PBEsol+SOC gives cubic AlOs3 [Fm-3m] an electronic density of states near the Fermi level (within about 0.2 eV) of 0.993 states/eV per atom.
GGA-PBEsol predicts that rhombohedral GaAgNiSr [R3m] has an electronic density of states near the Fermi level (within about 0.2 eV) of 0.539 states/eV per atom and a mean Fermi velocity ⟨v_F⟩ of 5.853 10⁵ m/s.
r²SCAN predicts that cubic NiRhNb6 [Pm-3] has an electronic density of states near the Fermi level (within about 0.2 eV) of 0.760 states/eV per atom.
HSEsol+SOC gives trigonal Ga2SrSi2 [P-3m1] an electronic density of states near the Fermi level (within about 0.2 eV) of 0.109 states/eV per atom.
GGA-PBEsol gives FeIr4 [R-3m] an electronic density of states near the Fermi level (within about 0.2 eV) of 1.010 states/eV per atom, an electron spin polarization in an energy window around E_F of -3.60 %, a Voigt–Reuss–Hill shear modulus of 206.5 GPa, a VRH Young's modulus of 513.3 GPa, a stiffness matrix element C11 of 656.7 GPa and a stiffness matrix element C12 of 197.3 GPa.
r²SCAN+SOC gives tetragonal BiIn3Te4 [I4/mmm] (remark: doubtful) an electronic density of states near the Fermi level (within about 0.2 eV) of 0.530 states/eV per atom.
rMS-RPBEl gives Sn3Si2 [Imm2] (-1% uniaxial strain along [010]) an electronic density of states near the Fermi level (within about 0.2 eV) of 0.037 states/eV per atom.
DFT-LDA predicts that α-Sn [Fd-3m] has an electronic density of states near the Fermi level (within about 0.2 eV) of 0.054 states/eV per atom.
GGA-PBEsol predicts that AuZn2Al6 [P-62m] has an electronic density of states near the Fermi level (within about 0.2 eV) of 0.276 states/eV per atom.
r²SCAN+SOC predicts that hexagonal Pd2Ge [P-62m] ((0001)-plane biaxial strain: +2%) has an electronic density of states near the Fermi level (within about 0.2 eV) of 0.235 states/eV per atom, an E(ε) − E(0) of 4.792 meV/atom and an average of the two in-plane principal stresses (tension taken as positive) of 1.933 GPa.
DFT-LDA gives tetragonal PdHf5 [P4/mmm] an electronic density of states near the Fermi level (within about 0.2 eV) of 1.019 states/eV per atom.
GGA-PBEsol predicts that Mg2NbRh4In [P4/mmm] (remark: doubtful: the average over energy may be far from the value at the Fermi level itself, and can even change the other way) has an electronic density of states near the Fermi level (within about 0.2 eV) of 0.258 states/eV per atom.
PBEsol+SOC predicts that tetragonal CdRu2Sc3 [P4/mmm] (remark: doubtful) has an electronic density of states near the Fermi level (within about 0.2 eV) of 0.663 states/eV per atom.
r²SCAN predicts that tetragonal Mn2SrC2 [I4/mmm] has an electronic density of states near the Fermi level (within about 0.2 eV) of 0.347 states/eV per atom, an electron spin polarization in an energy window around E_F of -43.87 % and a largest local spin magnetic moment μ_spin of 2.023 Bohr magnetons.
r²SCAN gives NiAlGe [F-43m] (at 16 GPa) an electronic density of states near the Fermi level (within about 0.2 eV) of 0.303 states/eV per atom and a mean Fermi velocity ⟨v_F⟩ of 9.619 10⁵ m/s.
SOGGA predicts that orthorhombic SnCu2Ni [Amm2] (same cell size and shape as AgCu2Sn) has an electronic density of states near the Fermi level (within about 0.2 eV) of 0.535 states/eV per atom.
r²SCAN+rVV10 gives rhombohedral MoNiO3 [R-3] ((0001)-plane biaxial strain: +2%) an electronic density of states near the Fermi level (within about 0.2 eV) of 0.360 states/eV per atom, an electron spin polarization in an energy window around E_F of 57.79 %, a largest local spin magnetic moment μ_spin of 1.494 Bohr magnetons, an E(ε) − E(0) of 7.582 meV/atom and an average of the two in-plane principal stresses (tension taken as positive) of 5.570 GPa.
HSE gives MoPt3Al2 [P4/mmm] (on the lattice of MoRu3Al2) an electronic density of states near the Fermi level (within about 0.2 eV) of 0.358 states/eV per atom, an electron spin polarization in an energy window around E_F of -1.73 % and a largest local spin magnetic moment μ_spin of 0.513 Bohr magnetons.
r²SCAN+rVV10 gives Ca2Ag3Au [R-3m] (on the lattice of Ca2Pd3Au) an electronic density of states near the Fermi level (within about 0.2 eV) of 0.558 states/eV per atom.
r²SCAN+SOC predicts that Sn9Si [R3m] has an electronic density of states near the Fermi level (within about 0.2 eV) of 0.033 states/eV per atom.
GGA-PBEsol predicts that rhombohedral GaZn3 [R-3m] has an electronic density of states near the Fermi level (within about 0.2 eV) of 0.268 states/eV per atom, a mean Fermi velocity ⟨v_F⟩ of 11.64 10⁵ m/s, an intraband plasma frequency ω_p (isotropic average) of 10.50 eV, an unscreened plasma energy in the basal plane of 11.19 eV, an ω_p ∥ c of 8.943 eV and a direction-averaged resistivity scaling figure of merit (ρ_0λ) of 6.777 10⁻¹⁶ Ω m².
HSE gives Sn3CSi [R3m] an electronic density of states near the Fermi level (within about 0.2 eV) of 0.171 states/eV per atom.
r²SCAN predicts that tetragonal ZnPdY4 [P4/mmm] has an electronic density of states near the Fermi level (within about 0.2 eV) of 0.994 states/eV per atom.
WC predicts that rhombohedral Ir2Nb3V3 [R32] has an electronic density of states near the Fermi level (within about 0.2 eV) of 0.748 states/eV per atom.
DFT-LDA predicts that monoclinic In4N2PAs [Pm] ([010]–[001] shear strain: +4.5%) has an electronic density of states near the Fermi level (within about 0.2 eV) of 0.150 states/eV per atom, an E(ε) − E(0) of 4.016 meV/atom and a τ of 1.344 GPa.
rVV10 gives tetragonal ordered MgIn0.5Ga0.5 [P4/mmm] an electronic density of states near the Fermi level (within about 0.2 eV) of 0.437 states/eV per atom.
WC predicts that orthorhombic WTi3N2 [Imm2] (remark: doubtful: the average over energy may be far from the value at the Fermi level itself, and can even change the other way) has an electronic density of states near the Fermi level (within about 0.2 eV) of 0.674 states/eV per atom.
GGA-PBEsol gives trigonal CdNaRbF6 [P312] ([11-20]–[0001] shear strain: +1.5%) an electronic density of states near the Fermi level (within about 0.2 eV) of 1.217 states/eV per atom, an E(ε) − E(0) of 0.133 meV/atom and a τ of 0.153 GPa.
r²SCAN gives tetragonal PtAu3 [I4/mmm] an electronic density of states near the Fermi level (within about 0.2 eV) of 0.299 states/eV per atom, a mean Fermi velocity ⟨v_F⟩ of 9.621 10⁵ m/s, an intraband plasma frequency ω_p (isotropic average) of 6.904 eV, an unscreened plasma energy in the basal plane of 6.667 eV, an ω_p ∥ c of 7.355 eV and a direction-averaged resistivity scaling figure of merit (ρ_0λ) of 11.06 10⁻¹⁶ Ω m².
OFR2 gives cubic InIrFeHf [F-43m] ((110)-plane biaxial strain: +2.4%) an electronic density of states near the Fermi level (within about 0.2 eV) of 0.265 states/eV per atom, a mean Fermi velocity ⟨v_F⟩ of 2.187 10⁵ m/s, an E(ε) − E(0) of 19.50 meV/atom and an average of the two in-plane principal stresses (tension taken as positive) of 8.057 GPa.
HSE gives tetragonal AlFe6Ge [P4/mmm] (remark: doubtful: it relaxed to a cell whose proportions differ from the given one's by over 8%) an electronic density of states near the Fermi level (within about 0.2 eV) of 0.448 states/eV per atom, an electron spin polarization in an energy window around E_F of -48.63 % and a largest local spin magnetic moment μ_spin of 3.135 Bohr magnetons.
HSE predicts that tetragonal ordered W0.5Mo0.5Pt [P4/mmm] (same cell size and shape as WMoRh2) has an electronic density of states near the Fermi level (within about 0.2 eV) of 0.668 states/eV per atom and a mean Fermi velocity ⟨v_F⟩ of 4.765 10⁵ m/s.